Computed values

Compound, Symmetry, Case, Method, Mean tensile surface stress (τ11 + τ22)/2 [N/m]
(1 0 1)-oriented tetragonal FeIr₃ surface, I4/mmm, "top layer a half-occupied layer of Fe, then Ir", r2SCAN, 2.5